Computed values

According to r²SCAN+rVV10, triclinic Sb6O5F8 (#1) has a Sb 5s PDOS per atom integrated over occupied states of 1.6, an antimony 5s band centre (filled states only, valence band top at zero) of -5.71 eV, a Sb 5p PDOS per atom integrated over occupied states of 1.4, an antimony 5p band centre (filled states only, valence band top at zero) of -3.65 eV, an O 2p PDOS per atom integrated over occupied states of 5.0 and an oxygen 2p band centre (filled states only, valence band top at zero) of -2.99 eV.
At the r²SCAN+rVV10 level, triclinic Na2Mg(SO3)2·2H2O (#2) shows a H 1s PDOS per atom integrated over occupied states of 0.4, a hydrogen 1s band centre (filled states only, valence band top at zero) of -7.71 eV, a S 3p PDOS per atom integrated over occupied states of 2.1, a sulfur 3p band centre (filled states only, valence band top at zero) of -4.97 eV, an O 2p PDOS per atom integrated over occupied states of 5.0 and an oxygen 2p band centre (filled states only, valence band top at zero) of -3.60 eV.
According to r2SCAN, tetragonal PtRh3Ca2Sb4 (#115) has a Rh 4d PDOS per atom integrated over occupied states of 8.6, a barycentre of the filled part of the Rh 4d band referenced to the Fermi energy of -2.65 eV, a Pt 5d PDOS per atom integrated over occupied states of 9.2, a barycentre of the filled part of the Pt 5d band referenced to the Fermi energy of -3.68 eV, a Sb 5s PDOS per atom integrated over occupied states of 1.6 and a barycentre of the filled part of the Sb 5s band referenced to the Fermi energy of -10.24 eV.
At the r2SCAN level, triclinic IrAg7F12 (#2) shows an Ag 4d PDOS per atom integrated over occupied states of 9.8, a barycentre of the filled part of the Ag 4d band referenced to the Fermi energy of -1.52 eV, an Ir 5d PDOS per atom integrated over occupied states of 6.5, a barycentre of the filled part of the Ir 5d band referenced to the Fermi energy of -3.44 eV, a F 2p PDOS per atom integrated over occupied states of 5.6 and a barycentre of the filled part of the F 2p band referenced to the Fermi energy of -4.29 eV.
According to r²SCAN+rVV10, rhombohedral K3RbCs4Br8 (#166) has a Br 4p PDOS per atom integrated over occupied states of 5.8 and a bromine 4p band centre (filled states only, valence band top at zero) of -0.38 eV.
According to r2SCAN, trigonal MoGd2Ra3O9 (#164) has an O 2p PDOS per atom integrated over occupied states of 5.0 and an oxygen 2p band centre (filled states only, valence band top at zero) of -1.99 eV.
At the r²SCAN+rVV10 level, monoclinic C6H2O2F4 (#14) shows a C 2p PDOS per atom integrated over occupied states of 2.3, a carbon 2p band centre (filled states only, valence band top at zero) of -6.15 eV, a H 1s PDOS per atom integrated over occupied states of 0.4, a hydrogen 1s band centre (filled states only, valence band top at zero) of -9.01 eV, an O 2p PDOS per atom integrated over occupied states of 4.7 and an oxygen 2p band centre (filled states only, valence band top at zero) of -5.67 eV.
According to r2SCAN, tetragonal VZrAs (#139) has a Zr 4d PDOS per atom integrated over occupied states of 3.3, a barycentre of the filled part of the Zr 4d band referenced to the Fermi energy of -2.65 eV, a V 3d PDOS per atom integrated over occupied states of 4.0, a barycentre of the filled part of the V 3d band referenced to the Fermi energy of -1.93 eV, an As 4s PDOS per atom integrated over occupied states of 1.5 and a barycentre of the filled part of the As 4s band referenced to the Fermi energy of -12.45 eV.
According to r²SCAN+rVV10, triclinic Na3P3O9·6H2O (#2) has a H 1s PDOS per atom integrated over occupied states of 0.4, a hydrogen 1s band centre (filled states only, valence band top at zero) of -5.98 eV, a P 3p PDOS per atom integrated over occupied states of 1.2, a phosphorus 3p band centre (filled states only, valence band top at zero) of -5.36 eV, an O 2p PDOS per atom integrated over occupied states of 5.0 and an oxygen 2p band centre (filled states only, valence band top at zero) of -2.70 eV.
At the r²SCAN+rVV10 level, La3BiTe2 (Cmmm) shows a La 5d PDOS per atom integrated over occupied states of 2.1, a La 4f PDOS per atom integrated over occupied states of 0.2, a barycentre of the filled part of the La 4f band referenced to the Fermi energy of -1.94 eV, a Bi 6s PDOS per atom integrated over occupied states of 1.6, a barycentre of the filled part of the Bi 6s band referenced to the Fermi energy of -10.99 eV and a Bi 6p PDOS per atom integrated over occupied states of 3.7.
According to r2SCAN, Pd2AuSn4 (R-3m) has a Sn 5p PDOS per atom integrated over occupied states of 2.5 and a barycentre of the filled part of the Sn 5p band referenced to the Fermi energy of -3.44 eV.
According to r2SCAN, orthorhombic Al2AgLa8 (#71) has a La 5d PDOS per atom integrated over occupied states of 2.3, a barycentre of the filled part of the La 5d band referenced to the Fermi energy of -1.19 eV, a La 4f PDOS per atom integrated over occupied states of 0.1, a barycentre of the filled part of the La 4f band referenced to the Fermi energy of -0.84 eV, an Ag 4d PDOS per atom integrated over occupied states of 9.7 and a barycentre of the filled part of the Ag 4d band referenced to the Fermi energy of -4.78 eV.
According to r2SCAN, monoclinic Ce6O5N (#12) has a N 2p PDOS per atom integrated over occupied states of 3.8 and a barycentre of the filled part of the N 2p band referenced to the Fermi energy of -3.43 eV.
According to r2SCAN, rhombohedral GaRhZr6 (#148) has a Ga 4p PDOS per atom integrated over occupied states of 2.5 and a barycentre of the filled part of the Ga 4p band referenced to the Fermi energy of -2.25 eV.
At the r2SCAN level, hexagonal Rh6SrGe3Si (#187) shows a Si 3p PDOS per atom integrated over occupied states of 2.6 and a barycentre of the filled part of the Si 3p band referenced to the Fermi energy of -4.54 eV.
According to r2SCAN, orthorhombic Mn5As (#65) has a Mn 3d PDOS per atom integrated over occupied states of 5.7, a barycentre of the filled part of the Mn 3d band referenced to the Fermi energy of -3.02 eV, an As 4s PDOS per atom integrated over occupied states of 1.7, a barycentre of the filled part of the As 4s band referenced to the Fermi energy of -12.21 eV, an As 4p PDOS per atom integrated over occupied states of 4.2 and a barycentre of the filled part of the As 4p band referenced to the Fermi energy of -4.67 eV.
At the r2SCAN level, monoclinic In3Zn3Sc2 (#6) shows a Sc 3d PDOS per atom integrated over occupied states of 2.2, a barycentre of the filled part of the Sc 3d band referenced to the Fermi energy of -1.81 eV, a Zn 3d PDOS per atom integrated over occupied states of 10, a barycentre of the filled part of the Zn 3d band referenced to the Fermi energy of -7.65 eV, an In 5s PDOS per atom integrated over occupied states of 1.3 and a barycentre of the filled part of the In 5s band referenced to the Fermi energy of -6.10 eV.
According to r2SCAN, orthorhombic GaSrGe (#44) has a Ga 4s PDOS per atom integrated over occupied states of 1.2, a barycentre of the filled part of the Ga 4s band referenced to the Fermi energy of -7.38 eV, a Ga 4p PDOS per atom integrated over occupied states of 2.5, a barycentre of the filled part of the Ga 4p band referenced to the Fermi energy of -3.37 eV, a Ge 4s PDOS per atom integrated over occupied states of 1.3 and a barycentre of the filled part of the Ge 4s band referenced to the Fermi energy of -9.32 eV.
At the r2SCAN level, scheelite-type WPbO4 shows an O 2p PDOS per atom integrated over occupied states of 4.8 and an oxygen 2p band centre (filled states only, valence band top at zero) of -2.70 eV.
According to r2SCAN, tetragonal Pt2PuSi2 (#129) has a Pu 6d PDOS per atom integrated over occupied states of 2.6, a barycentre of the filled part of the Pu 6d band referenced to the Fermi energy of -3.65 eV, a Pu 5f PDOS per atom integrated over occupied states of 5.3, a barycentre of the filled part of the Pu 5f band referenced to the Fermi energy of -1.13 eV, a Pt 5d PDOS per atom integrated over occupied states of 8.9 and a barycentre of the filled part of the Pt 5d band referenced to the Fermi energy of -4.47 eV.
At the r2SCAN level, La2Rh4Sn3 (Cmce) shows a Sn 5s PDOS per atom integrated over occupied states of 1.3, a barycentre of the filled part of the Sn 5s band referenced to the Fermi energy of -8.07 eV, a Sn 5p PDOS per atom integrated over occupied states of 2.6 and a barycentre of the filled part of the Sn 5p band referenced to the Fermi energy of -3.30 eV.
According to r2SCAN, tetragonal FeTi2Hf8Sb5 (#97) has a Sb 5s PDOS per atom integrated over occupied states of 1.4, a barycentre of the filled part of the Sb 5s band referenced to the Fermi energy of -10.62 eV, a Sb 5p PDOS per atom integrated over occupied states of 3.6 and a barycentre of the filled part of the Sb 5p band referenced to the Fermi energy of -4.04 eV.
At the r2SCAN level, tetragonal Pd5CrSb (#123) shows a Cr 3d PDOS per atom integrated over occupied states of 4.8, a barycentre of the filled part of the Cr 3d band referenced to the Fermi energy of -1.61 eV, a Pd 4d PDOS per atom integrated over occupied states of 9.4, a barycentre of the filled part of the Pd 4d band referenced to the Fermi energy of -2.97 eV, a Sb 5s PDOS per atom integrated over occupied states of 1.5 and a barycentre of the filled part of the Sb 5s band referenced to the Fermi energy of -10.31 eV.
According to r2SCAN, tetragonal W4TaGe2Si8 (#139) has a Ge 4p PDOS per atom integrated over occupied states of 2.7, a barycentre of the filled part of the Ge 4p band referenced to the Fermi energy of -4.37 eV, a Si 3p PDOS per atom integrated over occupied states of 2.7 and a barycentre of the filled part of the Si 3p band referenced to the Fermi energy of -4.98 eV.
According to r²SCAN+rVV10, SrAgCrTe3 (P21/m) has an Ag 4d PDOS per atom integrated over occupied states of 9.9, a silver 4d band centre (filled states only, valence band top at zero) of -4.82 eV, a Cr 3d PDOS per atom integrated over occupied states of 4.8, a chromium 3d band centre (filled states only, valence band top at zero) of -2.61 eV, a Te 5s PDOS per atom integrated over occupied states of 1.8 and a tellurium 5s band centre (filled states only, valence band top at zero) of -11.44 eV.
According to r²SCAN+rVV10, monoclinic C12H6CdF2N2O4 (#15) has a N 2p PDOS per atom integrated over occupied states of 3.6, a nitrogen 2p band centre (filled states only, valence band top at zero) of -4.07 eV, a H 1s PDOS per atom integrated over occupied states of 0.7, a hydrogen 1s band centre (filled states only, valence band top at zero) of -5.91 eV, a F 2p PDOS per atom integrated over occupied states of 5.3 and a fluorine 2p band centre (filled states only, valence band top at zero) of -5.68 eV.
At the r2SCAN level, MgNi2RuC (P4/mmm) shows a Ni 3d PDOS per atom integrated over occupied states of 8.8, a barycentre of the filled part of the Ni 3d band referenced to the Fermi energy of -1.99 eV, a Ru 4d PDOS per atom integrated over occupied states of 7.4, a barycentre of the filled part of the Ru 4d band referenced to the Fermi energy of -2.58 eV, a C 2p PDOS per atom integrated over occupied states of 3.4 and a barycentre of the filled part of the C 2p band referenced to the Fermi energy of -5.77 eV.
At the r²SCAN+rVV10 level, RbMnBi (P4/nmm) shows a Bi 6p PDOS per atom integrated over occupied states of 4.5 and a bismuth 6p band centre (filled states only, valence band top at zero) of -1.81 eV.
At the r2SCAN level, trigonal TaTi3C2As2 (#156) shows a Ti 3d PDOS per atom integrated over occupied states of 2.8, a barycentre of the filled part of the Ti 3d band referenced to the Fermi energy of -2.57 eV, a Ta 5d PDOS per atom integrated over occupied states of 3.9, a C 2p PDOS per atom integrated over occupied states of 3.4, a barycentre of the filled part of the C 2p band referenced to the Fermi energy of -3.65 eV and an As 4s PDOS per atom integrated over occupied states of 1.6.
At the r2SCAN level, triclinic MoEuON2 (#1) shows an O 2p PDOS per atom integrated over occupied states of 4.9, a barycentre of the filled part of the O 2p band referenced to the Fermi energy of -4.43 eV, a N 2p PDOS per atom integrated over occupied states of 3.9 and a barycentre of the filled part of the N 2p band referenced to the Fermi energy of -4.11 eV.
At the r²SCAN+U level, tetragonal CoF3 (#140) shows a Co 3d PDOS per atom integrated over occupied states of 6.6, a cobalt 3d band centre (filled states only, valence band top at zero) of -4.30 eV, a F 2p PDOS per atom integrated over occupied states of 5.7 and a fluorine 2p band centre (filled states only, valence band top at zero) of -2.17 eV.
At the r2SCAN level, YNbCo4B4 (P4/mmm) shows an Y 4d PDOS per atom integrated over occupied states of 2.1, a barycentre of the filled part of the Y 4d band referenced to the Fermi energy of -3.02 eV, a Nb 4d PDOS per atom integrated over occupied states of 4.0, a barycentre of the filled part of the Nb 4d band referenced to the Fermi energy of -3.35 eV, a Co 3d PDOS per atom integrated over occupied states of 7.8 and a barycentre of the filled part of the Co 3d band referenced to the Fermi energy of -2.31 eV.